- CaY2C (space group R-3m): DFT (r2SCAN) total magnetic moment per atom 0.0 μ_B/atom
- LiBiTiO4 (space group P2/c): r2SCAN+rVV10 CBM effective mass 1.03 m_0
- TlGeAsO6(11-22) slab (space group P312), atoms: as cut: r2SCAN+rVV10 semilocal IP 8.40 eV, EA (semi-local DFT) 7.01 eV
- Ca11ZrC24 (space group P-1): DFT (r2SCAN) bulk modulus 61 GPa
- TiVGe (space group P4/nmm): DFT (r2SCAN) formation enthalpy -0.6 eV atom⁻¹
- Hf3Co4Sb3 (space group P3m1): DFT (r2SCAN) bulk modulus 155 GPa
- Rh2HfSn(112) slab (space group I4/mmm): DFT (r2SCAN) vacuum work function 4.2 eV
- luzonite-type InGa3As4: HSE06+D3 total magnetic moment per atom 0.0 μ_B/atom